[r²SCAN] O vacancy with added H and F near the interface of SiO2 on Si0.75Ge0.25(001) strained to Si, 0.3 Å from interface 1 on the Si0.75Ge0.25 side (remark: one site in one model; not checked against measurements): ΔEb (positive if bound) vs. free H and F atoms, charge 0 in both initial and final states = 7.67 eV, binding energy (positive if bound) relative to a free H atom and a free F atom (Fermi level at the VBM of Si0.75Ge0.25) = 7.67 eV, binding energy (positive if bound) relative to a free H atom and a free F atom (Fermi level at mid-gap of Si0.75Ge0.25) = 7.67 eV, binding energy (positive if bound) relative to a free H atom and a free F atom (Fermi level at the CBM of Si0.75Ge0.25) = 7.67 eV